Formula & Space group & System & Functional & Remark & Result \\
\hline
HfPdZn$_{4}$ & P4/mmm & - & DFT-LDA & - & density of states within about 0.2 eV of the Fermi level 0.459 states/eV per atom \\
MgZnC$_{2}$N$_{4}$ & R$\bar{3}$m & 1/1 superlattice & GGA-PBEsol & - & volume 10.7 Å³/atom \\
HfRuRhGa & F$\bar{4}$3m & +1.5% biaxial strain parallel to (001) & r2SCAN meta-GGA & - & lowest optical phonon at the zone centre (negative if imaginary) 163.7 cm⁻¹ \\
orthorhombic SnS & Pnma & under uniaxial strain of -2.25% in the [010] direction & HSE06 hybrid DFT & - & longest distance from S to its first shell of neighbours 2.635 Å; mean transverse strain 1.199 % \\
D03 Mg3Y & Fm-3m & - & DFT-LDA & - & computed band gap 0.00 eV \\
Ba2AuP & R3m & - & optB88-vdW & - & computed smallest direct gap 0.804 eV \\
InSiS$_{3}$ & P$\bar{3}$1m & +0.5% biaxial strain parallel to (0001) & DFT-LDA & without LO-TO splitting & highest zone-center phonon frequency 573 cm-1 \\
Pb$_{3}$Zn$_{2}$Se$_{5}$ & R3m & +2% equibiaxial strain in (0001), other strain components zero & rVV10 & - & computed band gap 0.64 eV \\
Ca$_{6}$Te$_{2}$S$_{3}$Se & C2 & - & GGA-PBEsol & - & static dielectric constant 13.8 \\
Sn$_{3}$S$_{5}$Te & P3m1 & - & SevenNet-0 (machine-learned potential) & doubtful: it includes the strain energy of another functional's geometry & formation energy -0.32 eV/atom \\
PbSn$_{5}$Te$_{6}$ & C2/m & - & GGA-PBEsol & - & computed band gap 0.00 eV \\
Li3N & Pm-3m & - & GGA-PBEsol & - & lowest optical phonon at the zone centre (negative if imaginary) 251.1 cm⁻¹; mean lattice thermal conductivity at 300 K 17.43 W/(m K); mean lattice thermal conductivity at 300 K with a single isotope of each element 18.14 W/(m K) \\
In4S4TeSe & Imm2 & +1.5% shear strain between [010] and [001] & r2SCAN meta-GGA & - & static dielectric constant 7.8 \\
WRu2Ni & P4/mmm & - & GGA-PBEsol & - & volume 13.1 Å³/atom \\
half-Heusler TiPtGe & F-43m & +2% uniaxial strain along [111], other dimensions held & SCAN & - & computed band gap 1.10 eV \\
MgYAu$_{4}$ & F$\bar{4}$3m & - & GGA-PBEsol & - & bulk modulus 123 GPa \\